Calculated properties

formula  space group  case  functional  remark  result
A-type La2O3  -  -3% biaxial strain in the (0001) plane, other dimensions held  PBEsol  -  electron effective mass m* 1.18 m_0
F3MnTl  Pm-3m, #221  -  PBE  doubtful  hole effective mass m_h* harmonically averaged over directions 3.627 m_0